## monoclinic HfO2 (P21/c), Si on Hf's site next to W on Hf's site, charge +1, spin 1/2, about C1 symmetry, nucleus: Hf with 7 O at 2.04 to 2.25 Å, 3.42 Å from the atom with the most spin
DD-PBE0 on HSE06 geometries results
remark: hardly checked against measurements for such a metal; the isotropic part lacks core polarization
isotropic component of the ¹⁷⁷Hf hyperfine tensor: 14.1 MHz
axial part (A∥ − A_iso)/2 of the ¹⁷⁷Hf hyperfine tensor: 0.44 MHz